Calculated properties

r2SCAN+rVV10 predicts that an interfacial Ge dangling bond (Si₂Ge back-bonds) at SiO2 on unstrained Si0.25Ge0.75(001) (0.9 Å into the Si0.25Ge0.75 from interface 1, total charge 0, reaction: among the atoms of Ge• + HCl, a step that breaks Cl-H and forms Ge-H and Si-Cl) (remark: one path at one site in one model; only one step of a longer route, starting from an intermediate; not checked against measurements) has an IS energy referenced to the separated reactants, neutral dangling bond and gas-phase HCl of -0.16 eV.

PBEsol ΔSCF on r2SCAN+rVV10 geometries predicts that a Hf atom (in Cl2Hf; bonded to 2 Cl, and to 4 O of the surface) of the adsorbed product of the step O-H* + O-HfCl3* → (O)2HfCl2* + HCl (earlier: HfCl4 binds at O-H and loses Cl as HCl) on ZrO2(-111) (monoclinic, hydroxylated, bridging OH at 4.5 nm⁻²) (coverage = 0.75/nm2) (remark: not checked against measurements; the product may have lower forms; less sure for a transition metal in a compound) has a Hf 4f7/2 core-level shift with respect to Hf bound to 4 Cl atoms in gaseous HfCl4 of -3.72 eV.

r2SCAN meta-GGA predicts that an O atom (bonded to 2 In and 1 Ga at 1.89 to 2.09 Å) in amorphous InGaO_x (In/Ga = 1/2) (melt-quench model no. 5, without defects) (remark: such values missed their lab check; a learned potential made the glass) has a C_Q (e²qQ/h) of ¹⁷O of 5.77 MHz and an electric field gradient asymmetry parameter of 0.44.

r2SCAN meta-GGA gives P_Si + H near the Si2N2O/Si(001) interface (3.5 Å from interface 1 on the Si side) (remark: one site in one model; shallow levels aren't counted) a stable charge state q for EF = EV (Si) of 2 e and an equilibrium charge state at EF = EC in Si of 1 e.

transition-state theory with Eckart tunneling on r2SCAN-D4//ωB97X-D3(BJ) gives the bimolecular gas-phase exchange Rh(C2H5)2Cl + Zn(C2H5)2 → Rh(C2H5)3 + Zn(C2H5)Cl (remark: not checked against measurements; overstated, as the saddle lies below the reactants) a log10 of the bimolecular rate constant in cm³/(molecule·s) at 100 °C (high-pressure limit) of -9.6, a log10 of the bimolecular rate constant in cm³/(molecule·s) at 200 °C (high-pressure limit) of -9.9, a log10 of the bimolecular rate constant in cm³/(molecule·s) at 300 °C (high-pressure limit) of -10.9 and a log10 of the bimolecular rate constant in cm³/(molecule·s) at 400 °C (high-pressure limit) of -11.7.

RPBE//r2SCAN+rVV10 gives the etch step (*GeF)(*Si)2SiF + H(g) → (*Si)2SiHF + *GeF• (H• breaking the Si-Ge dimer bond, from the Si side) on (100) surface of Si0.5Ge0.5 in the 2×1 reconstruction with one F at each end of every dimer (at a site with one Si that starts bonded to F at 1.60, Si at 2.35, Si at 2.36 and Ge at 2.47 Å, whose 2.47 Å bond breaks, 1.22 nm² cell) (remark: not checked against measurements; one random arrangement of the alloy) an energy of the product state with respect to the non-interacting reactants of -1.57 eV.

ωB97X-D3(BJ) predicts that the reactant complex of the gas-phase protolysis Ta(CH3)3Cl2 + CH3SH → Ta(CH3S)(CH3)3Cl + HCl (singlet) has an entropy minus the summed entropies of the isolated reactants, all at 1 bar and 298 K of -167.4 J/(mol K) and a net charge of the first reactant fragment from Hirshfeld population analysis of -0.22 e.

HSE06 on r2SCAN geometries predicts that an O atom (bonded to 3 Ga; 2.89 Å from the defect) (the higher in coupling of 2 such) at an O vacancy holding one H (charge +1; as H on metal; the missing O was bonded to 3 Ga; nearest metals Ga at 1.7 Å, Ga at 1.9 Å, Ga at 2.8 Å, Ga at 2.9 Å and Ga at 3.2 Å) in amorphous Ga2O3 (remark: such values missed their lab check; a learned potential made the glass) has a C_Q (e²qQ/h) of ¹⁷O of 6.59 MHz.

r2SCAN+rVV10//rev-vdW-DF2 predicts that the Rh(acac)(CO)2* → Rh(acac)(CO)* + CO* step on rhodium (211) bearing 7.9 O per nm² (1.78 nm² cell, acac: acetylacetonate) (remark: the same calculation in rev-vdW-DF2 missed its lab check on clean surfaces' barriers; the slab's lower magnetic state isn't used; it binds differently on the clean surface) has a ΔΔE_TS (covered − clean, each vs. gas phase) of 3.18 eV.

DD-PBE0 + transition-state theory with r2SCAN prefactors predicts that interstitial H in amorphous In-W-Zn oxide (In:W:Zn = 3:1:2) (155-atom sample no. 6) (remark: a learned potential made the glass; the activation energy is too high, to judge by measurements on In-Ga-Zn oxides) has an activation energy for defect diffusion (charge +1, 100–400 °C) of 1.17 eV and a log10 of the diffusion prefactor in cm²/s (charge +1, 100 to 400 °C) of -1.3.

HSE06 hybrid DFT gives interstitial Si near the interface of HfO2/SiO2 on Si(001) (1.7 Å into the amorphous SiO2 from interface 2, the first interface of SiO2 with HfO2, bonded to 2 O at charge +2, bonded to 3 O + 1 Si at charge 0) (remark: one site in one model; one charge is only metastable; includes a wider rearrangement of the stack; the defect moves or rebonds away from this site; not converged with the cell's size; this method missed its lab check; includes rebonding) a configuration coordinate displacement ΔQ for the +1/0 transition of 26.8 amu^½ Å.

r2SCAN+rVV10 predicts that the band of the antisymmetric Si-H stretch of SiH2 bonded to Cl and Si (one mode per cell) at the reacting site after the step SiH2Cl2(g) → SiH2Cl* + Cl* (at two neighbouring top atoms (bare Si and bare Si)) on otherwise H-covered Si(111) (1.2 nm² cell) (remark: the product may have lower forms) has an average bond length for the stretching mode of 1.482 Å and a Cartesian IFC between the bonded atoms in the bond direction of 17.0 eV/Å².

DFT (PBEsol) predicts that tantalum substituting for copper at the coincidence interface between Al-terminated θ-CuAl2(001) and O-terminated α-quartz SiO2(0001) (area per solute 1.08 nm², supercell with 3:5 surface cells, rotation angle 15°, in-plane strains in SiO2 of 3.5% and -0.4%) (remark: not checked against measurements; an idealized interface, with no sites tried inside the SiO2; the partner has distorted) has a segregation energy at the most stable site, relative to a substitutional site in bulk CuAl2 (negative = favorable segregation) of -1.01 eV.

DD-r2SCAN gives the B-vacancy pair (B_C–V_Si) in 4H-SiC (on the hexagonal C and hexagonal Si sites, net moment 0 μB at charge +1 and 1 μB at charge 0) (remark: one charge is never the lowest (negative U); the same atoms are lower as another defect; the spin is unsure; it has rearranged away from the named sites; such values missed their lab check) a luminescence band width at 0 K for capture of a hole by the defect with charge 0 of 0.40 eV.

HISS predicts that Re on In's site in bixbyite In2O3 (space group Ia-3) (on the In site with 6 O neighbours at a mean 2.19 Å, net spin 0 μB at charge +4 and 1 μB at charge +3) (remark: the host also self-traps holes; such values missed their lab check) has a vertical photoionization energy for hole emission from charge state +4 of 1.80 eV.

HISS predicts that the Nb-Si pair (Nb_Hf–Si_Hf) in monoclinic HfO2 (overall spin moment 2 μB when the defect charge is -1, 1 μB when it is -2, metastable arrangement when it is -2) (remark: such values missed their lab check) has a vertical photoionisation energy for electron release from charge state -2 of 1.29 eV.

r2SCAN+rVV10 gives a top Al atom (originally bonded to 3 F and 3 O) carrying 1 Me2amd (the surface has 1 F fewer; Me2amd = N,N'-dimethylacetamidinate) on surface-fluorinated α-Al2O3(0001), 10.2 F nm⁻² (rebuilt surface structure, A_cell = 1.37 nm²) (remark: the surface has many rebuilt forms, and lower ones may exist) an outward displacement of the Al atom of 0.10 Å and a number of surface atoms still bonded to the Al atom of 5.

r2SCAN+rVV10 gives ZnEt2 adsorbed on Cu(100), with half a layer of Cl in fourfold hollows (c(2×2)) (non-dissociative adsorption, θ = 0.99 nm⁻²) a deformation energy of the surface of 0.01 eV, an adsorbate contribution to the deformation energy of 0.00 eV, an interaction energy between the deformed adsorbate and the deformed surface of -0.53 eV and a ΔEc,nl on adsorption (nonlocal dispersion term) of -0.37 eV.

CCSD(T)//ωB97X-D3(BJ) gives the gas-phase protolysis Ta(NH2)Br4 + NH3 → Ta(NH2)2Br3 + HBr (remark: the same calculation in ωB97M-V missed its lab check on activation energies; its basis overbinds saddles with such heavy atoms, so the barrier is probably too low) a H(TS) − ΣH(isolated starting reactants) at 298 K for step 2 of 2 on the singlet path of 29.8 kJ mol⁻¹.

rev-vdW-DF2 gives the reaction Si2H6* → SiH3SiH2* + H* on Ni/Si-terminated NiSi(111) precovered with 6.9 Cl per nm² (1.16 nm² cell) (remark: this method missed its lab check on clean surfaces' barriers; the surface itself rearranges; any barrier to entering the layer is left out) a transition-state level on the energy profile, with the gas-phase reactant as zero of -0.25 eV.

PBEsol on r2SCAN+rVV10 geometries predicts that a free-standing (001) film of 6 cation layers cut from monoclinic (P21/c) Hf0.5Zr0.5O2 (Hf and Zr in alternate planes, 2×1 cell, bare, doped with 1 La for Hf and 1 interstitial H per 53 Å² cell, dopants in the second cation layer at the face with the lower vacuum level before doping) (remark: the same calculation in r2SCAN+rVV10 missed its lab check; includes a move of the H to the surface) has a seg. energy w.r.t. mid-film (negative means favorable) of -0.187 eV per La.

harmonic transition-state theory on rev-vdW-DF2 predicts that AlCl3* → AlCl2* + Cl* on F-precovered, Al-terminated Al3Ti(110) (15.0 F/nm²) (A = 1.4 nm²) (remark: this method missed its lab check on clean surfaces' barriers; the saddle has no imaginary mode on a rigid slab; the surface itself rearranges; counts from the reactant's rearranged layer; may include a further rebuilding of the surface; any barrier to entering the layer is left out; may be too fast, as any rise to the separated fragments isn't counted) has a log10 of the reactive sticking coefficient at 300 °C, neglecting site blocking by the layer of -0.8.

RPBE on rescaled r2SCAN geometries gives a freestanding [110]-oriented nanowire, 1.35 nm in diameter, of CoSi (space group P213, no. 198) (84 atoms/cell, cell formula Co42Si42, 300 K, I ∥ wire axis) (remark: not checked against measurements) a ballistic-limit conductance (chemical potential shift Δμ = -0.2 eV) of 2.14 G₀, a ballistic-limit conductance (chemical potential shift Δμ = -0.1 eV) of 1.95 G₀, a ballistic-limit conductance (chemical potential shift Δμ = +0.1 eV) of 2.16 G₀ and a ballistic-limit conductance (chemical potential shift Δμ = +0.2 eV) of 2.00 G₀.

LAK on r2SCAN geometries gives an O atom (bonded to 2 In and 1 Zn; 3.39 Å from the defect) at an O vacancy (charge 0; the missing O was bonded to 3 In and 1 Ga; nearest metals Ga at 1.5 Å, In at 2.2 Å, In at 2.2 Å, In at 2.8 Å and In at 3.6 Å) in amorphous phase of In-Ga-Zn-O with 10:1:1 cation stoichiometry (remark: such values missed their lab check; a learned potential made the glass; the structure isn't a minimum in HSE06; includes a lasting rearrangement of the glass) a C_Q (e²qQ/h) of ¹⁷O of 3.39 MHz.